crystal	symmetry	case	functional	remark	²⁷Al isotropic hyperfine coupling constant [MHz]	²⁷Al dipolar hyperfine coupling b (A∥ = a_iso + 2b) [MHz]
wurtzite AlN	P6₃mc	Sc_Al-Ti_Al associate, charge -1, spin 1, about Cs symmetry, nucleus: Al with 4 N at 1.84 to 1.90 Å, 3.18 Å from the atom with the most spin, mean of 2 alike	DD-PBE0 on HSE06 geometries	the isotropic part lacks core polarization	10.2	0.77
α-Al₂O₃	R3̄c	point defect Niᵢ, charge +3, spin 1/2, about Ci symmetry, nucleus: Al with 6 O at 1.82 to 2.06 Å, 3.72 Å from the atom with the most spin, mean of 2 alike	PBEsol on HSE06 geometries	the isotropic part lacks core polarization	4.64	1.08